- amorphous GeSe2, one Xe atom, at one cell's lowest site, centred 3.56 Å from the nearest atom of the undisturbed glass, closest contact Xe to Se 3.78 Å: rev-vdW-DF2 on r2SCAN+rVV10 geometries (remark: not checked against measurements; a learned potential made the glass) solution energy (from the free gas, negative if bound) -0.27 eV
- diffusion of the pair of substitutional Mo and a vacancy on Si sites along the (011) twin boundary in MnP-type NiSi: r2SCAN meta-GGA (remark: not checked against measurements) segregation energy from the same defect in bulk NiSi (negative if bound) -0.63 eV
- gaseous MoCl5(OSiMe3), name: pentachloro(trimethylsiloxo)molybdenum: ωB97M-V//ωB97X-D3(BJ) (remark: not checked against measurements) vertical ionization energy 10.30 eV
- periclase (magnesia), V_O-Sc_Mg, charge +1, atom: O with 1 Sc at 2.10 Å and 5 Mg at 2.13 to 2.14 Å, 2.1 Å from the defect: r2SCAN ΔSCF (remark: such values missed their lab check) core-level O 1s binding-energy shift (relative to the perfect crystal) 0.59 eV, initial-state part of the O 1s shift (relative to the perfect crystal) 0.93 eV, final-state (screening) part of the O 1s shift (relative to the perfect crystal) -0.34 eV
- HF-assisted hydrolysis of the Si–Cl bond in SiCl2(OH)-Cl in aqueous solution, explicit solvation by 3 further H2O, 1 mol dm⁻³ etchant, associative mechanism as an alternative to the lowest route found: ωB97M-V/SMD//B3LYP-D4 (remark: this method missed its lab check) Gibbs energy barrier at 25 °C (largest rise from the reactants or any minimum reached first) 50.7 kJ/mol
- a shorted capacitor of wurtzite Al0.67Sc0.33N (0001) between Mo(110) electrodes, 8 cation planes thick, ordered alloy with zigzag chains of the rarer cation, bcc Mo strained to fit the film, abrupt single-domain model, with W in place of the metal of the electrode's first plane at its top interface, polarized toward the top interface, planes counted from the interface that the polarization points away from: r2SCAN+rVV10 (remark: not checked against measurements) density of states at the Fermi level in cation plane 7 0.0090 per eV per cation, density of states at the Fermi level in cation plane 8 0.040 per eV per cation
- hydroxylated monoclinic ZrO2(-111) at 2.3 terminal OH nm⁻², 2.3 bridging OH nm⁻² and 2.3 H2O nm⁻², etch step *Zr + *OH + HF(g) + H2O(g) → *Zr-F + H2O(g) + H2O(g) (HF turning OH into H2O, with H2O as the proton's relay), in-plane cell area of 1.33 nm²: rev-vdW-DF2//r2SCAN+rVV10 (remark: not checked against measurements; a better way to the gas may need less; no saddle was found; the barrier from the intact adsorbed state is unknown) overall barrier (largest rise from any state to a later one, desorption included) 1.69 eV
- α-cristobalite SiO2(101) surface with 4.9 single silanol groups per nm², band of the Si-O stretch of OH bonded to Si (mixed with the motion of the slab's own bonds; 5 modes per cell) at the reacting site after the step O-SiMe3* + Al2Me6 → O-Al2Me5* + SiMe4 (earlier: SiMe3(NMe2) binds at O-H and loses NMe2 as HNMe2), simulation cell of 1.6 nm²: r2SCAN+rVV10 (remark: such values missed their lab check in r2SCAN+rVV10; the product may have lower forms) harmonic wavenumber (intensity-weighted mean) 968 cm-1, harmonic wavenumber with D in place of H 945 cm-1
- solid Tl(acac), molecular crystal, space group Iba2, 4 formula units per primitive cell: r2SCAN+rVV10//rev-vdW-DF2 (remark: the same calculation in rev-vdW-DF2 missed its lab check on differences between like compounds; the molecule's bonding changes as it leaves the crystal) static sublimation energy (no vibrations) 117.8 kJ/mol, sublimation enthalpy at 298 K 112.8 kJ/mol
- the gas-phase protolysis Cu(hfac)(vtms) + HI → Cu(vtms)I + Hhfac, Hhfac: hexafluoroacetylacetone (enol), hfac: hexafluoroacetylacetonate, vtms: vinyltrimethylsilane, SiC5H12: r2SCAN-D4//ωB97X-D3(BJ) (remark: the same calculation in ωB97M-V missed its lab check on activation energies; the saddle lies below the separated products) activation enthalpy at 298 K (from separated reactants, singlet path) 4.2 kJ/mol
- the gas-phase protolysis Sn(CH3)(NH2)3 + NH3 → Sn(NH2)4 + CH4: transition-state theory with Eckart tunneling on PBE0-D3(BJ)//ωB97X-D3(BJ) (remark: the same calculation in ωB97M-V missed its lab check on rates) log10 of the rate constant in cm³ molecule⁻¹ s⁻¹ (100 °C, high-pressure limit) -33.8, log10 of the rate constant in cm³ molecule⁻¹ s⁻¹ (200 °C, high-pressure limit) -29.9, log10 of the rate constant in cm³ molecule⁻¹ s⁻¹ (300 °C, high-pressure limit) -27.1, log10 of the rate constant in cm³ molecule⁻¹ s⁻¹ (400 °C, high-pressure limit) -25.1
- c-silicon, Ni_i-S_Si, ground-state configuration in each charge state: HSE06 hybrid DFT change in formation energy at a hydrostatic volume change of -1.5% (charge +1, Fermi level at the valence band top) 61 meV, change in formation energy at a hydrostatic volume change of +1.5% (charge +1, Fermi level at the valence band top) -65 meV, change in formation energy at -2% biaxial strain in the (001) plane in the most favourable orientation (charge +1, Fermi level at the valence band top) 78 meV, change in formation energy at +2% biaxial strain in the (001) plane in the most favourable orientation (charge +1, Fermi level at the valence band top) -29 meV, change in formation energy at -1% strain under uniaxial stress along [110] in the most favourable orientation (charge +1, Fermi level at the valence band top) 58 meV, change in formation energy at +1% strain under uniaxial stress along [110] in the most favourable orientation (charge +1, Fermi level at the valence band top) -54 meV
- B(OH)2-OSi(OH)3 + F⁻ reaction in water (B-O cleavage, borosilicate glass cluster model), 4 added explicit waters, c(etchant) = 1 mol/L, along the associative path: LC-ωPBE-D3(BJ)/SMD//B3LYP-D4 (remark: this method missed its lab check; the change with temperature is unreliable) log10 of the Eyring rate per bond in s⁻¹ (80 °C, 1 mol/L of etchant) 2.1
- intermediate in the aqueous cleavage of the Si-C bond of Si(OSiH3)(OH)2-CH3 (a cluster model of a low-k organosilicate) by water (helped by ethylenediamine), 3 further explicit waters, etchant at 1 mol/L, associative path; at this point: adduct: ωB97M-V/SMD//B3LYP-D4 Si-C Wiberg bond order (bond to the leaving group) 0.76, intrinsic atomic orbital charge on the central Si 1.76 e, intrinsic atomic orbital charge on the leaving C -0.92 e
- NH2/H-terminated AlN(10-10) (one NH2 on each surface Al, one H on each surface N), band of the N-H stretch of NH bonded to Al and Hf (one mode per cell) at the reacting site after the step N-H* + N-Hf(NH2)3* → (N)2Hf(NH2)2* + NH3 (earlier: HfCl4 binds at N-H and loses Cl as HCl, then NH3 replaces the grafted group's Cl with NH2, releasing HCl (three times)), simulation cell of 0.9 nm²: rev-vdW-DF2 (remark: not checked against measurements; the product may have lower forms) infrared intensity (per cell, field normal to the surface) 0.1 km/mol
- reaction Ru(Me-amd)2(CO)2* → Ru(CH3NC(CH3)NCH2)(Me-amd)(CO)2* + H* on Ru(10-15) precovered with 11.8 H per nm², 1.69 nm² cell, Me-amd: N,N'-dimethylacetamidinate: r2SCAN+rVV10//rev-vdW-DF2 (remark: the same calculation in rev-vdW-DF2 missed its lab check on clean surfaces' barriers; any barrier to entering the layer is left out) energy of the transition state relative to the gas-phase reactant -4.04 eV
- tetragonal SrTiO3 (space group I4/mcm), Tc on Ti's site, net spin 2 μB at charge +1 and 3 μB at charge 0: DD-r2SCAN + one-dimensional multiphonon theory with HSE06 coupling (remark: the carrier changes its orbital on the way; depends on the cell's size; may include a distortion of the host itself; from an extrapolated curve; such values missed their lab check badly, and real capture can be far faster) direct multiphonon capture cross-section at 300 K (hole capture at charge 0) 2.8e-17 cm²
- first transition state in the aqueous cleavage of the B-O bond of B(OH)F-OSi(OH)3 (a cluster model of borosilicate glass) by two HF, 3 further explicit waters, etchant at 1 mol/L, its parts already together, associative path; at this point: B-F forms and H transfer: B3LYP-D4/C-PCM B-O distance (bond to the leaving group) 1.365 Å, magnitude of the imaginary frequency 171 cm-1, B-F distance (forming bond) 2.144 Å, angle between the forming bond and the bond to the leaving group 97 degrees
- dissociation of adsorbed Si3H8 into adsorbed SiH3SiHSiH3 and H on the Cl-covered, Si-terminated NbSi2(10-12) surface (9.1 Cl nm⁻²), A = 1.53 nm²: rev-vdW-DF2 (remark: this method missed its lab check on clean surfaces' barriers; the layer has a lower arrangement that the search missed; the barrier may be too high, as the path starts above the reactants' lowest state; the surface itself rearranges; the layer rearranges into a higher form than its reference, and a lower one may exist; the search may have missed a lower arrangement of the layer; may include a further rebuilding of the surface; it binds differently on the clean surface) energy of the transition state less that on the clean surface, both relative to the gas 2.96 eV
- HfSiO4 (space group I41/amd), N on O's site, net spin 2 μB at charge +3 and 1 μB at charge +2, in a metastable form at charge +2: HSE06 hybrid DFT (remark: one charge is never the lowest (negative U); the same atoms are lower as another defect; the spin is unsure; such values missed their lab check) emission width at 0 K (electron capture at charge +3) 0.64 eV
- first intermediate in the aqueous cleavage of the Si-Si bond of Si(OH)3-Si(OH)3 (a cluster model of silicon) by water, 3 further explicit waters, in pure water, associative path; at this point: adduct: B3LYP-D4/C-PCM Si-Si distance (bond to the leaving group) 2.351 Å
- Ni solute at the Σ9(114)[1-10] STGB in fcc Cu, Cu substitutional site, 3.6 Å off the boundary plane, 1 solute/1.08 nm²: r2SCAN meta-GGA (remark: this method missed its lab check) segregation energy from a substitutional site in bulk Cu (negative if bound) 0.03 eV
- TaH2(CH3O)3 + AlH3 → TaH3(CH3O)2 + AlH2(CH3O) (gas-phase ligand exchange): CCSD(T)//ωB97X-D3(BJ) (remark: not checked against measurements) reaction enthalpy at 298 K 4.8 kJ/mol
- amorphous LaAlO3 network, one Ne atom, at one cell's bottleneck, in a ring of 2 Al, 2 La and 4 O atoms, centred 1.15 Å from the nearest atom of the undisturbed glass, closest contact Ne to O 2.33 Å: r2SCAN on r2SCAN+rVV10 geometries (remark: not checked against measurements; a learned potential made the glass; bonds of the glass change; the top is approximate, as no saddle converged) barrier to permeation (highest point of the easiest path through the glass, relative to the free gas) 1.95 eV, barrier to diffusion (highest point of the easiest path through the glass, relative to the lowest site) 1.47 eV
- m-hafnia, Cu_i-Lu_Hf, charge -2, atom: Lu with 7 O at 2.20 to 2.33 Å and 1 Cu at 2.60 Å, part of the defect: HSE06 ΔSCF on r2SCAN geometries (remark: such values missed their lab check, which had only other elements) core-level Lu 4d binding-energy shift (relative to Lu on Hf's site at charge -1) -0.08 eV
- amorphous indium zinc oxide with an atomic In:Zn ratio of 1:2, O atom (neighbours Zn at 1.95 Å (which has 4 O), Zn at 2.00 Å (4 O), In at 2.06 Å (6 O), In at 2.31 Å (5 O)), pristine structure from quench run 1, 1 eV line broadening, absolute energy scale set by the measured peak of ZnO: r2SCAN with half a core hole (remark: not checked against measurements; a learned potential made the glass) peak cross-section of the O K-edge absorption (1st of 2 peaks) 0.77 Mb, peak cross-section of the O K-edge absorption (2nd of 2 peaks) 1.19 Mb
- monoclinic BiSbTe3 (space group P2/m), point defect Pb_Bi, ordered phase of the alloy: r2SCAN+rVV10 with HSE06 band edges (remark: this method missed its lab check) highest stable charge 0.00 e, lowest stable charge -1 e
- tetragonal iridium dioxide (space group P4_2/mnm), dissolved Zn, Δμ_i ≤ 0 and vacancy E_f ≥ 0 as the only bounds on the rich limits, no limits from other compounds: RPBE on r2SCAN geometries (remark: not checked against measurements; this route is in doubt) equilibrium activation energy of diffusion as an interstitial, from its most stable site (Ir-rich) 3.58 eV, equilibrium activation energy of diffusion as an interstitial, from its most stable site (O-rich) 5.40 eV
- a-In–Ga–Zn–O with cation ratio In:Ga:Zn = 3:1:1, In atom (bonded to 6 O at 2.08 to 2.35 Å), undefected host, quenched structure no. 7: r2SCAN meta-GGA (remark: such values missed their lab check, which had only other elements; a learned potential made the glass) quadrupole coupling C_Q of ¹¹⁵In 144 MHz, field-gradient asymmetry η 0.83
- hydrogen-terminated germanium (111) with one Ge-H bond per top-layer atom, etch step (*Ge)SiH2(OH) → *GeH + SiH(OH)(g) (SiH(OH) leaving), in-plane cell area of 1.25 nm²: r2SCAN+rVV10 change in the cell's outward dipole (after the step, with any gaseous product gone, from the surface before the step) 0.10 e Å
- one additional N atom incorporated in an amorphous TaC matrix, in one cell, at the highest saddle of the easiest endless path, with nearby atoms C 1.35, Ta 2.01, Ta 2.06 Å away: r2SCAN meta-GGA (remark: a learned potential made the glass) imaginary vibrational frequency of N in the fixed host (lowest of three modes) 162 cm⁻¹, vibrational frequency of N in the fixed host (middle of three modes) 679 cm⁻¹, vibrational frequency of N in the fixed host (highest of three modes) 958 cm⁻¹
- InGaZnO4 (space group P2/m), W on In's site next to a vacancy of In, Ga and Zn ordered in rows, charge -1, spin 1/2, on the In site with 6 O at a mean 2.19 Å and the In site with 6 O at a mean 2.19 Å, about C1 symmetry, nucleus: In with 6 O at 2.09 to 2.25 Å, 3.27 Å from the atom with the most spin: HSE06 hybrid DFT (remark: sensitive to the k-mesh; the isotropic part lacks core polarization) isotropic ¹¹⁵In hyperfine coupling a 541 MHz, axial ¹¹⁵In hyperfine coupling b (A∥ = a + 2b) 7.62 MHz